{"formula": "amorphous InZnO_x (In/Zn = 2/1)", "case": "O atom (bonded to 3 In and 1 Zn at 2.11 to 2.47 Å), pristine structure from quench run 8", "xc": "r2SCAN with semicore states", "remark": "such values missed their lab check; a learned potential made the glass", "¹⁷O NMR quadrupolar coupling parameter C_Q [MHz]": 2.55}
{"formula": "amorphous In-Ga-Zn oxide (In:Ga:Zn = 2:3:1)", "case": "O atom (bonded to 1 In, 2 Ga and 1 Zn; 3.61 Å from the defect) at interstitial H (charge -1; as a hydroxyl; nearest metals In at 2.3 Å, Ga at 2.5 Å, Ga at 2.6 Å, Ga at 2.7 Å and Zn at 3.0 Å)", "xc": "r2SCAN meta-GGA", "remark": "such values missed their lab check; a learned potential made the glass; metals trap two of the electrons, and in HSE06 such forms are almost never as stable as charge +1; includes a lasting rearrangement of the glass", "¹⁷O NMR quadrupolar coupling parameter C_Q [MHz]": -2.57, "η_Q": 0.84}
{"formula": "amorphous InGaO_x (In/Ga = 1/2)", "case": "O atom (bonded to 1 In and 2 Ga; to 1 In and 3 Ga without the defect; 3.05 Å from the defect) at an O vacancy (charge +2; the missing O was bonded to 2 In and 1 Ga; nearest metals In at 2.2 Å, In at 2.3 Å, Ga at 2.8 Å, Ga at 3.3 Å and Ga at 3.5 Å)", "xc": "r2SCAN meta-GGA", "remark": "such values missed their lab check; a learned potential made the glass; includes a lasting rearrangement of the glass", "¹⁷O NMR quadrupolar coupling parameter C_Q [MHz]": 4.44, "η_Q": 0.25}
{"formula": "amorphous GaZnO_x (Ga/Zn = 2/1)", "case": "O atom (bonded to 2 Ga and 1 Zn at 1.86 to 1.94 Å), pristine structure from quench run 5", "xc": "r2SCAN with semicore states", "remark": "such values missed their lab check; a learned potential made the glass", "¹⁷O NMR quadrupolar coupling parameter C_Q [MHz]": 5.98}
{"formula": "amorphous Ga-Zn oxide (Ga:Zn = 1:1)", "case": "O atom (bonded to 2 Ga and 1 Zn; 2.89 Å from the defect) at an O vacancy (charge 0; the missing O was bonded to 1 Ga and 3 Zn; nearest metals Zn at 1.6 Å, Ga at 1.6 Å, Zn at 1.8 Å, Ga at 3.0 Å and Zn at 3.0 Å)", "xc": "LAK on r2SCAN geometries", "remark": "such values missed their lab check; a learned potential made the glass", "¹⁷O NMR quadrupolar coupling parameter C_Q [MHz]": 4.67}
{"formula": "amorphous mixed oxide of indium, gallium and zinc in the atomic proportions 5:1:6", "case": "O atom (bonded to 2 In and 2 Zn; 2.84 Å from the defect) at an O vacancy holding one H (charge -1; as H on metal; the missing O was bonded to 2 In and 2 Zn; nearest metals Zn at 2.0 Å, In at 2.0 Å, Zn at 2.2 Å, In at 2.4 Å and Zn at 3.1 Å)", "xc": "HSE06 on r2SCAN geometries", "remark": "such values missed their lab check; a learned potential made the glass; it may ionize in a larger cell; metals trap two of the electrons, and in HSE06 such forms are almost never as stable as charge +1", "¹⁷O NMR quadrupolar coupling parameter C_Q [MHz]": -1.64}
{"formula": "low-density amorphous InGaZnO4 (4.75 g/cm³)", "case": "O atom (bonded to 2 Ga and 1 Zn; 3.59 Å from the defect) at interstitial H (charge -1; as a hydroxyl; nearest metals Zn at 2.6 Å, Zn at 2.7 Å, In at 3.0 Å, Ga at 3.5 Å and In at 3.8 Å)", "xc": "r2SCAN meta-GGA", "remark": "such values missed their lab check; a learned potential made the glass; the structure isn't a minimum in HSE06; metals trap two of the electrons, and in HSE06 such forms are almost never as stable as charge +1; includes a lasting rearrangement of the glass", "¹⁷O NMR quadrupolar coupling parameter C_Q [MHz]": 5.69, "η_Q": 0.20}
{"formula": "amorphous-phase In2O3", "case": "O atom (bonded to 4 In; 2.82 Å from the defect) at an O vacancy holding one H (charge +1; as H on metal; the missing O was bonded to 4 In; nearest metals In at 2.0 Å, In at 2.4 Å, In at 2.5 Å, In at 2.6 Å and In at 3.4 Å)", "xc": "r2SCAN meta-GGA", "remark": "such values missed their lab check; a learned potential made the glass; the sign means little, as η is near 1", "¹⁷O NMR quadrupolar coupling parameter C_Q [MHz]": 1.82, "η_Q": 0.90}
{"formula": "amorphous GaZnO_x (Ga/Zn = 1/5)", "case": "O atom (bonded to 1 Ga and 3 Zn; 3.83 Å from the defect) at interstitial H (charge -1; as a hydroxyl; nearest metals Ga at 2.4 Å, Zn at 2.4 Å, Zn at 2.8 Å, Zn at 3.0 Å and Zn at 3.1 Å)", "xc": "HSE06 on r2SCAN geometries", "remark": "such values missed their lab check; a learned potential made the glass; metals trap two of the electrons, and in HSE06 such forms are almost never as stable as charge +1; includes a lasting rearrangement of the glass; the sign means little, as η is near 1", "¹⁷O NMR quadrupolar coupling parameter C_Q [MHz]": 3.58}
{"formula": "amorphous mixed oxide of indium, gallium and zinc in the atomic proportions 2:1:3", "case": "O atom (bonded to 4 In; 2.66 Å from the defect) at an O vacancy holding one H (charge -1; as H on metal; the missing O was bonded to 1 In, 1 Ga and 1 Zn; nearest metals Zn at 1.7 Å, Ga at 1.7 Å, In at 2.3 Å, In at 2.8 Å and Zn at 3.2 Å)", "xc": "LAK on r2SCAN geometries", "remark": "such values missed their lab check; a learned potential made the glass; it may ionize in a larger cell; metals trap two of the electrons, and in HSE06 such forms are almost never as stable as charge +1", "¹⁷O NMR quadrupolar coupling parameter C_Q [MHz]": -2.38}
{"formula": "amorphous In-Ga oxide (In:Ga = 2:1)", "case": "O atom (neighbours Ga at 2.03 Å (which has 5 O), In at 2.08 Å (4 O), In at 2.14 Å (6 O); 2.39 Å from the defect) at an O vacancy (charge +2; the missing O was bonded to 4 In; nearest metals In at 2.2 Å, In at 2.4 Å, In at 2.6 Å, In at 2.7 Å and In at 3.5 Å)", "xc": "HSE06 on r2SCAN geometries", "remark": "such values missed their lab check; a learned potential made the glass", "¹⁷O NMR quadrupolar coupling parameter C_Q [MHz]": 4.22, "η_Q": 0.39}
{"formula": "amorphous mixed oxide of indium, gallium and zinc in the atomic proportions 3:1:1", "case": "O atom (bonded to 4 In; 3.86 Å from the defect) at an O vacancy holding one H (charge +1; as H on metal; the missing O was bonded to 1 In and 2 Ga; nearest metals Ga at 1.9 Å, Ga at 2.2 Å, In at 2.8 Å, In at 3.4 Å and In at 3.5 Å)", "xc": "HSE06 on r2SCAN geometries", "remark": "such values missed their lab check; a learned potential made the glass", "¹⁷O NMR quadrupolar coupling parameter C_Q [MHz]": 2.14}